Calculated properties

HSE06 on r2SCAN geometries predicts that an O atom (bonded to 1 In, 1 Ga and 1 Zn; 2.77 Å from the defect) at interstitial H (charge -1; as a hydroxyl; nearest metals Ga at 2.4 Å, In at 2.6 Å, In at 2.7 Å, Ga at 2.7 Å and Ga at 2.9 Å) in a-InGaZnO4 (low density, 5.53 g/cc) (remark: such values missed their lab check; a learned potential made the glass; metals trap two of the electrons, and in HSE06 such forms are almost never as stable as charge +1) has a ¹⁷O C_Q of 3.85 MHz. HSE06 on r2SCAN geometries predicts that an O atom (bonded to 1 In and 2 Ga; to 1 In and 3 Ga without the defect; 2.95 Å from the defect) at an O vacancy (charge +2; the missing O was bonded to 1 In and 2 Ga; nearest metals In at 2.1 Å, Ga at 2.2 Å, Ga at 2.3 Å, Ga at 2.7 Å and Ga at 3.2 Å) in indium gallium oxide (amorphous, 1 In per 1 Ga) (remark: such values missed their lab check; a learned potential made the glass; includes a lasting rearrangement of the glass) has a ¹⁷O C_Q of -3.41 MHz. HSE06 on r2SCAN geometries gives an O atom (bonded to 2 Ga and 1 Zn at 1.85 to 2.04 Å) in gallium zinc oxide (amorphous, 5 Ga per 1 Zn) (defect-free, quenched sample 1) (remark: such values missed their lab check; a learned potential made the glass) a ¹⁷O C_Q of 5.27 MHz. DFT (r2SCAN) gives an O atom (bonded to 4 Zn at 1.92 to 2.15 Å) in gallium zinc oxide (amorphous, 1 Ga per 5 Zn) (defect-free, quenched sample 1) (remark: such values missed their lab check; a learned potential made the glass) a ¹⁷O C_Q of 2.85 MHz and a quadrupole asymmetry parameter η of 0.58. DFT (r2SCAN) gives an O atom (bonded to 1 In and 2 Ga; to 2 In and 2 Ga without the defect; 2.54 Å from the defect) at an O vacancy (charge +2; the missing O was bonded to 4 Ga; nearest metals Ga at 2.1 Å, Ga at 2.1 Å, Ga at 2.1 Å, Ga at 2.2 Å and Ga at 3.3 Å) in indium gallium oxide (amorphous, 1 In per 2 Ga) (remark: such values missed their lab check; a learned potential made the glass; the sign means little, as η is near 1) a ¹⁷O C_Q of -3.93 MHz and a quadrupole asymmetry parameter η of 0.94. DFT (r2SCAN) predicts that an O atom (bonded to 2 In and 1 Ga at 1.88 to 2.07 Å) in amorphous indium gallium zinc oxide with an atomic ratio of In:Ga:Zn = 10:1:1 (defect-free, quenched sample 4) (remark: such values missed their lab check; a learned potential made the glass) has a ¹⁷O C_Q of 6.28 MHz and a quadrupole asymmetry parameter η of 0.33. HSE06 on r2SCAN geometries gives an O atom (bonded to 1 Ga and 3 Zn; 3.37 Å from the defect) at interstitial H (charge +1; as a hydroxyl; nearest metals Ga at 2.4 Å, Zn at 2.5 Å, In at 2.5 Å, Zn at 2.7 Å and In at 2.7 Å) in amorphous indium gallium zinc oxide with an atomic ratio of In:Ga:Zn = 4:2:3 (remark: such values missed their lab check; a learned potential made the glass) a ¹⁷O C_Q of -1.58 MHz. HSE06 on r2SCAN geometries gives an O atom (bonded to 1 In and 2 Ga at 1.82 to 2.21 Å) in amorphous indium gallium zinc oxide with an atomic ratio of In:Ga:Zn = 2:1:1 (defect-free, quenched sample 1) (remark: such values missed their lab check; a learned potential made the glass) a ¹⁷O C_Q of 5.23 MHz. HSE06 on r2SCAN geometries gives an O atom (bonded to 1 In, 1 Ga and 1 Zn; 3.12 Å from the defect) at interstitial H (charge -1; as a hydroxyl; nearest metals Zn at 2.3 Å, Zn at 2.6 Å, Zn at 2.6 Å, In at 2.7 Å and Ga at 3.0 Å) in amorphous indium gallium zinc oxide with an atomic ratio of In:Ga:Zn = 5:1:3 (remark: such values missed their lab check; a learned potential made the glass; it may ionize in a larger cell; metals trap two of the electrons, and in HSE06 such forms are almost never as stable as charge +1) a ¹⁷O C_Q of 4.22 MHz. HSE06 on r2SCAN geometries gives an O atom (bonded to 3 In and 1 Zn; 2.97 Å from the defect) at an O vacancy (charge +2; the missing O was bonded to 2 In and 1 Ga; nearest metals Ga at 2.4 Å, In at 2.6 Å, Ga at 3.2 Å, In at 3.3 Å and Zn at 3.4 Å) in amorphous indium gallium zinc oxide with an atomic ratio of In:Ga:Zn = 3:1:2 (remark: such values missed their lab check; a learned potential made the glass) a ¹⁷O C_Q of -3.06 MHz. DFT (r2SCAN) gives an O atom (bonded to 4 Zn; 3.19 Å from the defect) at interstitial H (charge -1; as H on metal; nearest metals Zn at 1.6 Å, Zn at 1.7 Å, Zn at 2.7 Å, Zn at 2.7 Å and Zn at 2.8 Å) in indium zinc oxide (amorphous, 1 In per 5 Zn) (remark: such values missed their lab check; a learned potential made the glass; usually not the lowest form at this charge; the sign means little, as η is near 1) a ¹⁷O C_Q of -3.17 MHz and a quadrupole asymmetry parameter η of 0.95. LAK on r2SCAN geometries gives an O atom (bonded to 4 Zn; 3.63 Å from the defect) at an O vacancy (charge +2; the missing O was bonded to 1 In and 3 Zn; nearest metals Zn at 1.9 Å, In at 2.6 Å, Zn at 2.7 Å, Zn at 2.7 Å and Zn at 3.1 Å) in indium zinc oxide (amorphous, 1 In per 3 Zn) (remark: such values missed their lab check; a learned potential made the glass) a ¹⁷O C_Q of -2.23 MHz. DFT (r2SCAN) predicts that an O atom (bonded to 1 In and 2 Ga; 2.59 Å from the defect) at an O vacancy holding one H (charge -1; as H on metal; the missing O was bonded to 3 In and 1 Ga; nearest metals Ga at 2.0 Å, In at 2.3 Å, In at 2.3 Å, In at 2.8 Å and Zn at 3.5 Å) in amorphous indium gallium zinc oxide with an atomic ratio of In:Ga:Zn = 3:2:1 (remark: such values missed their lab check; a learned potential made the glass; it may ionize in a larger cell; metals trap two of the electrons, and in HSE06 such forms are almost never as stable as charge +1; includes a lasting rearrangement of the glass; the sign means little, as η is near 1) has a ¹⁷O C_Q of -4.48 MHz and a quadrupole asymmetry parameter η of 0.97. HSE06 on r2SCAN geometries gives an O atom (bonded to 2 In and 1 Ga at 1.87 to 2.15 Å) in amorphous In-Ga oxide (In:Ga = 3:1) (defect-free, quenched sample 3) (remark: such values missed their lab check; a learned potential made the glass) a ¹⁷O C_Q of 5.86 MHz. LAK on r2SCAN geometries predicts that an O atom (bonded to 1 In and 2 Ga at 1.83 to 2.16 Å) in amorphous indium gallium zinc oxide with an atomic ratio of In:Ga:Zn = 1:2:1 (defect-free, quenched sample 3) (remark: such values missed their lab check; a learned potential made the glass) has a ¹⁷O C_Q of 5.01 MHz. LAK on r2SCAN geometries gives an O atom (bonded to 2 In, 1 Ga and 1 Zn; 3.72 Å from the defect) at interstitial H (charge -1; as a hydroxyl; nearest metals Ga at 2.3 Å, Zn at 2.4 Å, Zn at 2.5 Å, Ga at 2.6 Å and In at 2.8 Å) in amorphous indium gallium zinc oxide with an atomic ratio of In:Ga:Zn = 1:1:2 (remark: such values missed their lab check; a learned potential made the glass; metals trap two of the electrons, and in HSE06 such forms are almost never as stable as charge +1; includes a lasting rearrangement of the glass) a ¹⁷O C_Q of -2.62 MHz.